First-principles data

A surface Zn atom (bonded to 3 O, and to N of the adsorbate; 0.1 Å above the adsorbate-free surface's top heavy atom; one of 2 alike) beside the adsorbed product of the step SiH(NMe2)3 → SiH(NMe2)2* + NMe2* on clean wurtzite ZnO(10-10) (surface coverage 0.75 nm⁻²) was studied in PBEsol ΔSCF on r2SCAN+rVV10 geometries (remark: its lab check passed, but had no case like this; the product may have lower forms), where its ΔEB(Zn 2p3/2) relative to the substrate line equals -0.14 eV.